First-principles data

solution-phase reaction HF + SiH(GeH3)(SiH3)2 → SiHF(SiH3)2 + GeH4 (solvent: water), pure water as a continuum only, non-dissociated solutes at 1 mol/L by LC-ωPBE-D3(BJ)/SMD//B3LYP-D4 (remark: checked against only a few measurements; the continuum hydrates HF too weakly) => Gibbs free energy of reaction at 25 °C -66.4 kJ mol⁻¹
solution-phase reaction Mo(O)2(OH)(OMo(O)2(OH)) + CH3COOH = Mo(O)2(OH)(OC(O)(CH3)) + Mo(O)2(OH)2 (as written, in water), pure water as a continuum only, non-dissociated solutes at 1 mol/L by PBE0-D3(BJ)/SMD//B3LYP-D4 (remark: checked against only a few measurements) => Gibbs free energy of reaction at 25 °C 33.3 kJ mol⁻¹
aqueous-phase reaction of In(OH)2(OIn(OH)2(H2O))(H2O) with NH3 to give In(OH)2(NH2)(H2O) and In(OH)3(H2O), pure water as a continuum only, non-dissociated solutes at 1 mol/L by PBE0-D3(BJ)/SMD//B3LYP-D4 (remark: checked against only a few measurements) => Gibbs free energy of reaction at 25 °C -2.0 kJ mol⁻¹
the aqueous reaction HCl + Si(OH)(OSiH3)3 → H2O + SiCl(OSiH3)3, undissociated molecules at 1 mol/L in pure water, no explicit solvent by ωB97M-V/C-PCM//B3LYP-D4 (remark: checked against only a few measurements) => Gibbs free energy of reaction at 25 °C 14.8 kJ mol⁻¹
solution-phase reaction HCl + InCl2(SbH2)(H2O) → InCl3(H2O) + SbH3 (solvent: water), pure water as a continuum only, non-dissociated solutes at 1 mol/L by r2SCAN-D4/SMD//B3LYP-D4 (remark: checked against only a few measurements) => Gibbs free energy of reaction at 25 °C -12.3 kJ mol⁻¹
the aqueous reaction H2O + GeH(OH)3 → H2 + Ge(OH)4, undissociated molecules at 1 mol/L in pure water, no explicit solvent by LC-ωPBE-D3(BJ)/SMD//B3LYP-D4 (remark: checked against only a few measurements) => Gibbs free energy of reaction at 25 °C -12.5 kJ mol⁻¹
solution-phase reaction H2O + SiF(OH)2(OSiF3) → SiF3(OH) + SiF(OH)3 (solvent: water), pure water as a continuum only, non-dissociated solutes at 1 mol/L by PBE0-D3(BJ)/SMD//B3LYP-D4 (remark: checked against only a few measurements) => Gibbs free energy of reaction at 25 °C -3.7 kJ mol⁻¹
aqueous reaction H8N4Si2 (SMILES N[Si]1(N)N[SiH2]N1) + H2O → Si(OH)(NH2)2(NHSiH2NH2), pure water as a continuum only, non-dissociated solutes at 1 mol/L by LC-ωPBE-D3(BJ)/SMD//B3LYP-D4 (remark: checked against only a few measurements) => Gibbs free energy of reaction at 25 °C -84.6 kJ mol⁻¹
aqueous reaction H3PO4 + [In(OH)3(NH2)]⁻ → NH3 + [P(O)(OH)2(OIn(OH)3)]⁻, pure water as a continuum only, non-dissociated solutes at 1 mol/L by DLPNO-CCSD(T)/CBS//B3LYP-D4 plus ωB97M-V/SMD solvation (remark: checked against only a few measurements) => Gibbs free energy of reaction at 25 °C -110.9 kJ mol⁻¹
aqueous reaction H2O + H6O5Si3 (SMILES O[Si]1(O)O[SiH2]O[SiH2]O1) → Si(OH)3(OSiH2OSiH2OH), pure water as a continuum only, non-dissociated solutes at 1 mol/L by r2SCAN-D4/SMD//B3LYP-D4 (remark: checked against only a few measurements) => Gibbs free energy of reaction at 25 °C 8.9 kJ mol⁻¹
solution-phase reaction HF + GeH2(SiH3)2 → GeH2F(SiH3) + SiH4 (solvent: water), pure water as a continuum only, non-dissociated solutes at 1 mol/L by DLPNO-CCSD(T)/CBS//B3LYP-D4 plus ωB97M-V/SMD solvation (remark: checked against only a few measurements; the continuum hydrates HF too weakly) => Gibbs free energy of reaction at 25 °C -23.0 kJ mol⁻¹
solution-phase reaction H2O + SiH(OH)(GeH3)2 → SiH(OH)2(GeH3) + GeH4 (solvent: water), pure water as a continuum only, non-dissociated solutes at 1 mol/L by ωB97M-V/SMD//B3LYP-D4 (remark: checked against only a few measurements) => Gibbs free energy of reaction at 25 °C -95.9 kJ mol⁻¹, reaction electronic energy -79.5 kJ mol⁻¹
solution-phase reaction H2O2 + SiF(OH)3 → HF + Si(OH)3(OOH) (solvent: water), pure water as a continuum only, non-dissociated solutes at 1 mol/L by ωB97M-V/SMD//B3LYP-D4 (remark: checked against only a few measurements; the continuum hydrates HF too weakly) => Gibbs free energy of reaction at 25 °C 57.9 kJ mol⁻¹, reaction electronic energy 54.8 kJ mol⁻¹
solution-phase reaction Si(OH)(CH3)(SiH3)2 + H2O → Si(OH)2(CH3)(SiH3) + SiH4 (solvent: water), pure water as a continuum only, non-dissociated solutes at 1 mol/L by DLPNO-CCSD(T)/CBS//B3LYP-D4 plus ωB97M-V/SMD solvation (remark: checked against only a few measurements) => Gibbs free energy of reaction at 25 °C -110.5 kJ mol⁻¹
solution-phase reaction H2O + GaCl2(NH2)(H2O) → NH3 + GaCl2(OH)(H2O) (solvent: water), pure water as a continuum only, non-dissociated solutes at 1 mol/L by LC-ωPBE-D3(BJ)/SMD//B3LYP-D4 (remark: checked against only a few measurements) => Gibbs free energy of reaction at 25 °C 55.2 kJ mol⁻¹
aqueous-phase reaction between H3PO4 and SiF2(OH)(NHSiH3) giving SiF2(OH)(OP(O)(OH)2) and SiH3(NH2), pure water as a continuum only, non-dissociated solutes at 1 mol/L by DLPNO-CCSD(T)/CBS//B3LYP-D4 plus ωB97M-V/SMD solvation (remark: checked against only a few measurements) => Gibbs free energy of reaction at 25 °C -12.9 kJ mol⁻¹
solution-phase reaction NH3 + SiF(OH)3 → HF + Si(OH)3(NH2) (solvent: water), pure water as a continuum only, non-dissociated solutes at 1 mol/L by LC-ωPBE-D3(BJ)/SMD//B3LYP-D4 (remark: checked against only a few measurements; the continuum hydrates HF too weakly) => Gibbs free energy of reaction at 25 °C 74.2 kJ mol⁻¹
the aqueous reaction CH3C(O)OOH + SiH(OH)2(SiH3) → CH3COOH + SiH(OH)2(OSiH3), undissociated molecules at 1 mol/L in pure water, no explicit solvent by DLPNO-CCSD(T)/CBS//B3LYP-D4 plus ωB97M-V/SMD solvation (remark: checked against only a few measurements) => Gibbs free energy of reaction at 25 °C -560.0 kJ mol⁻¹
solution-phase reaction HF + SiF2(OH)(CH2SiH3) → SiH3(CH3) + SiF3(OH) (solvent: water), pure water as a continuum only, non-dissociated solutes at 1 mol/L by ωB97M-V/SMD//B3LYP-D4 (remark: checked against only a few measurements; the continuum hydrates HF too weakly) => Gibbs free energy of reaction at 25 °C -108.7 kJ mol⁻¹, reaction electronic energy -102.4 kJ mol⁻¹
the aqueous reaction HCl + Mo(O)2(OH)(OMo(O)2(OH)) → Mo(O)2Cl(OH) + Mo(O)2(OH)2, undissociated molecules at 1 mol/L in pure water, no explicit solvent by LC-ωPBE-D3(BJ)/SMD//B3LYP-D4 (remark: checked against only a few measurements) => Gibbs free energy of reaction at 25 °C -4.0 kJ mol⁻¹
solution-phase reaction H2O2 + SiH(OH)(SiH3)2 → H2O + Si(OH)2(SiH3)2 (solvent: water), pure water as a continuum only, non-dissociated solutes at 1 mol/L by PBE0-D3(BJ)/SMD//B3LYP-D4 (remark: checked against only a few measurements) => Gibbs free energy of reaction at 25 °C -423.0 kJ mol⁻¹
solution-phase reaction Br2 + InCl2(AsH2)(H2O) → AsH2Br + InBrCl2(H2O) (solvent: water), pure water as a continuum only, non-dissociated solutes at 1 mol/L by ωB97M-V/C-PCM//B3LYP-D4 (remark: checked against only a few measurements) => Gibbs free energy of reaction at 25 °C -179.5 kJ mol⁻¹
the aqueous reaction HF + GeH2(SiH3)2 → GeHF(SiH3)2 + H2, undissociated molecules at 1 mol/L in pure water, no explicit solvent by LC-ωPBE-D3(BJ)/SMD//B3LYP-D4 (remark: checked against only a few measurements; the continuum hydrates HF too weakly) => Gibbs free energy of reaction at 25 °C -15.5 kJ mol⁻¹
solution-phase reaction CH3C(O)OOH + GeF3(SiH3) → CH3COOH + GeF3(OSiH3) (solvent: water), pure water as a continuum only, non-dissociated solutes at 1 mol/L by LC-ωPBE-D3(BJ)/SMD//B3LYP-D4 (remark: checked against only a few measurements) => Gibbs free energy of reaction at 25 °C -404.1 kJ mol⁻¹
H3PO4 + Si(OH)2(SiH3)2 = Si(OH)2(SiH3)(OP(O)(OH)2) + SiH4 (aqueous, forward reaction), pure water as a continuum only, non-dissociated solutes at 1 mol/L by ωB97M-V/C-PCM//B3LYP-D4 (remark: checked against only a few measurements) => Gibbs free energy of reaction at 25 °C -130.5 kJ mol⁻¹
reaction HCl + Ti(OH)3(NHTi(OH)3) → Ti(OH)3(NH2) + TiCl(OH)3 in aqueous solution, pure water as a continuum only, non-dissociated solutes at 1 mol/L by PBE0-D3(BJ)/SMD//B3LYP-D4 (remark: checked against only a few measurements) => Gibbs free energy of reaction at 25 °C -110.8 kJ mol⁻¹
solution-phase reaction Si(OH)(NH2)(SiH3)2 + H2O → Si(OH)2(NH2)(SiH3) + SiH4 (solvent: water), pure water as a continuum only, non-dissociated solutes at 1 mol/L by LC-ωPBE-D3(BJ)/SMD//B3LYP-D4 (remark: checked against only a few measurements) => Gibbs free energy of reaction at 25 °C -105.9 kJ mol⁻¹
solution-phase reaction HF + Si(NH2)(NHSiH3)3 → SiF(NHSiH3)3 + NH3 (solvent: water), pure water as a continuum only, non-dissociated solutes at 1 mol/L by ωB97M-V/SMD//B3LYP-D4 (remark: checked against only a few measurements; the continuum hydrates HF too weakly) => Gibbs free energy of reaction at 25 °C -90.6 kJ mol⁻¹, reaction electronic energy -89.8 kJ mol⁻¹
solution-phase reaction H2O2 + Si2H6 → H2O + SiH2(OH)(SiH3) (solvent: water), pure water as a continuum only, non-dissociated solutes at 1 mol/L by LC-ωPBE-D3(BJ)/SMD//B3LYP-D4 (remark: checked against only a few measurements) => Gibbs free energy of reaction at 25 °C -406.6 kJ mol⁻¹
solution-phase reaction HF + Si(OH)(OSiH3)(NHSiH3)2 → SiH3(OH) + SiF(OH)(NHSiH3)2 (solvent: water), pure water as a continuum only, non-dissociated solutes at 1 mol/L by PBE0-D3(BJ)/SMD//B3LYP-D4 (remark: checked against only a few measurements; the continuum hydrates HF too weakly) => Gibbs free energy of reaction at 25 °C -27.5 kJ mol⁻¹
reaction NH3 + W(O)2(OH)(OW(O)2(OH)) → W(O)2(OH)(NH2) + W(O)2(OH)2 in aqueous solution, pure water as a continuum only, non-dissociated solutes at 1 mol/L by ωB97M-V/SMD//B3LYP-D4 (remark: checked against only a few measurements) => Gibbs free energy of reaction at 25 °C 18.7 kJ mol⁻¹, reaction electronic energy 19.0 kJ mol⁻¹
aqueous reaction H2O + H8O6Si4 (SMILES O[Si]1(O)O[SiH2]O[SiH2]O[SiH2]O1) → Si(OH)3(OSiH2OSiH2OSiH2OH), pure water as a continuum only, non-dissociated solutes at 1 mol/L by PBE0-D3(BJ)/SMD//B3LYP-D4 (remark: checked against only a few measurements) => Gibbs free energy of reaction at 25 °C 26.9 kJ mol⁻¹